Calculated properties

PtIn$_{6}$Ge$_{2}$O$_{9}$ (Fm$\bar{3}$m, #225) by HSE06 with spin-orbit coupling → conduction-band density of states mass m$_{d}$* on the n-type side 0.78 m₀, calculated minimum direct gap minus fundamental gap 0.08 eV